Simulation summary

hexagonal Li$_{3}$N (lithium nitride) in P6/mmm, hexagonal, biaxially strained by -2.4% in the (0001) plane | DFT-LDA | electron band mass: 0.35 mₑ
orthorhombic Hf$_{3}$TiO$_{8}$ in Cmmm, orthorhombic | HSE06 hybrid DFT | electron band mass: 1.48 mₑ
monoclinic GaAl$_{6}$NAs$_{6}$ in Cm, monoclinic, -1.2% [100] uniaxial strain | r2SCAN meta-GGA | electron band mass: 0.18 mₑ
Pb3Cd2S5 in R3m | rev-vdW-DF2 | electron band mass: 0.25 mₑ
Cd2HgSnTe4 in P1 | HSE06 hybrid DFT | electron band mass: 0.17 mₑ
orthorhombic CsNaPdSe$_{2}$ in Imm2, orthorhombic | TASK | electron band mass: 0.85 mₑ
tetragonal Hf$_{4}$N$_{2}$O$_{5}$ in I4cm, tetragonal | AM05 | electron band mass: 0.83 mₑ
monoclinic Zn$_{2}$Pb$_{5}$S$_{5}$Se$_{2}$ in Cm, monoclinic | DFT (PBEsol) | electron band mass: 0.36 mₑ
monoclinic CdGa$_{4}$O$_{7}$ in C2/c, monoclinic | r2SCAN meta-GGA | electron band mass: 0.28 mₑ
monoclinic MgCrF$_{5}$ in C2/c, monoclinic | r2SCAN meta-GGA (remark: doubtful) | electron band mass: 2.29 mₑ
hexagonal Ge2Bi2Te5 in P-3m1, -0.8% biaxial strain in the (0001) plane | r2SCAN meta-GGA | electron band mass: 0.11 mₑ
Mg2ZnS2Se in I4mm | DFT-LDA | electron band mass: 0.38 mₑ